Simulation summary

1. Ga4PAs3 (Cm), (010) surface, 8.0 Å film: PBEsol surface energy 0.71 J/m2
2. tantalum hemicarbide, film, in (101̄0) orientation,, thickness ~8 Å, V replacing the outermost Ta atoms: r2SCAN (remark: doubtful) work function 3.44 eV